Computed values

Formula  Space group  Theory  Lattice parameter a [angstrom]  b lattice parameter [angstrom]  Unit-cell parameter c [angstrom]  Mass density [g/cm³]  Mean nearest-neighbor separation [angstrom]  Cell angle beta (conventional cell) [degrees]
monoclinic MoNb<sub>2</sub>W  No. 12  r2SCAN meta-GGA  5.599  9.083  2.790  11.57  2.784  109.6